[RPBE+D4] interfacial Al in a coherent heterostructure of Cu(111) and two h-BN layers, one solute atom per 0.66 nm², with BN strained 0.7% and 0.7% to fit a 1:1 surface-cell match at 0° rotation (remark: not checked against measurements; an idealized interface, with no sites tried inside the BN): segregation energy at the most stable site, relative to a substitutional site in bulk Cu (negative = favorable segregation) = -0.07 eV
[r²SCAN] fcc Cu Σ13 (320)[001] symmetric tilt grain boundary containing Ti, solute on the Cu site 1.3 Å away from the interface plane, boundary area of 0.69 nm² per solute atom (remark: this method missed its lab check): dopant or impurity segregation energy, bulk Cu substitutional site as zero (negative if trapped) = -0.10 eV
[r²SCAN] Si at the coincidence interface of Cu(111) with bcc Ta(110), one solute atom per 0.78 nm², matched at 14:10 surface cells, rotated by 10.2°, Ta strained by 3.1% and -2.7% (remark: not checked against measurements; an idealized interface, with no sites tried inside the Ta): segregation energy at the most stable site, relative to a substitutional site in bulk Cu (negative = favorable segregation) = -0.41 eV
[r²SCAN+rVV10] Al dopant at the coincidence-site-lattice interface between Cu(111) and two stacked graphene sheets, one solute atom per 0.66 nm², matched at 12:13 surface cells, rotated by 16.1°, graphene strained by -1.5% and -1.5% (remark: not checked against measurements; an idealized interface, with no sites tried inside the graphene): segregation energy at the most stable site, relative to a substitutional site in bulk Cu (negative = favorable segregation) = -0.08 eV
[r²SCAN] Bi at the coincidence interface of Cu(111) with Ru(0001), one solute atom per 0.72 nm², matched at 13:12 surface cells, rotated by 16.1°, Ru strained by -2.7% and -2.7% (remark: not checked against measurements; an idealized interface, with no sites tried inside the Ru): segregation energy at the most stable site, relative to a substitutional site in bulk Cu (negative = favorable segregation) = -0.39 eV
[GGA-PBEsol] manganese at the coincidence interface joining the (111) face of copper to the tantalum-terminated (0001) face of trigonal Ta2N, one solute atom per 0.72 nm², with Ta2N strained -1.2% and -1.2% to fit a 13:9 surface-cell match at 13.9° rotation (remark: not checked against measurements; an idealized interface, with no sites tried inside the Ta2N): segregation energy at the most stable site, relative to a substitutional site in bulk Cu (negative = favorable segregation) = -0.07 eV
[RPBE] Ag at the coincidence interface of Cu(111) with Ta-terminated rock-salt TaN(111), one solute atom per 0.72 nm², matched at 13:9 surface cells, rotated by 13.9°, TaN strained by -2.3% and -2.3% (remark: not checked against measurements; an idealized interface, with no sites tried inside the TaN; the partner has distorted): segregation energy at the most stable site, relative to a substitutional site in bulk Cu (negative = favorable segregation) = -0.22 eV
[r²SCAN] Sn-segregated Cu(111)/wz-AlN(000-1) coincidence interface, N-terminated, one solute atom per 0.72 nm², with AlN strained -2.2% and -2.2% to fit a 13:9 surface-cell match at 13.9° rotation (remark: not checked against measurements; an idealized interface, with no sites tried inside the AlN): segregation energy at the most stable site, relative to a substitutional site in bulk Cu (negative = favorable segregation) = -0.84 eV